Within RPBE, WC (P-6m2) (WC-type structure, in compression along [0001], other stresses relaxed) is found to have a true compressive stress (at 12% compressive strain) of 139.3 GPa, a true compressive stress (at 14% compressive strain) of 169.5 GPa, a true compressive stress (at 16% compressive strain) of 199.3 GPa, a true compressive stress (at 18% compressive strain) of 219.7 GPa, a true compressive stress (at 19% compressive strain) of 216.3 GPa and a true compressive stress (at 20% compressive strain) of 210.3 GPa. titanium aluminide (#123) (L10 structure, in compression along [100], other stresses relaxed) was studied in RPBE, where its true compressive stress (at 12% compressive strain) equals 9.37 GPa, its true compressive stress (at 14% compressive strain) equals 9.74 GPa and its true compressive stress (at 16% compressive strain) equals 9.45 GPa. Within DFT (r2SCAN), NbAl3 (I4/mmm) (D022 structure, in compression along [001], other stresses relaxed) is found to have a true compressive stress (at 0.8% compressive strain) of 2.26 GPa, a true compressive stress (at 2% compressive strain) of 5.75 GPa, a true compressive stress (at 4% compressive strain) of 11.8 GPa, a true compressive stress (at 6% compressive strain) of 18.1 GPa, a true compressive stress (at 8% compressive strain) of 24.2 GPa and a true compressive stress (at 10% compressive strain) of 29.9 GPa. niobium nitride (#225) (in compression along [111], other stresses relaxed) was studied in DFT (r2SCAN) (remark: in r2SCAN the structure is unstable, or nearly so, even before it's strained), where its true compressive stress (at 0.8% compressive strain) equals 1.48 GPa, its true compressive stress (at 2% compressive strain) equals 4.03 GPa, its true compressive stress (at 4% compressive strain) equals 9.66 GPa, its true compressive stress (at 6% compressive strain) equals 16.1 GPa, its true compressive stress (at 8% compressive strain) equals 21.9 GPa and its true compressive stress (at 10% compressive strain) equals 27.3 GPa.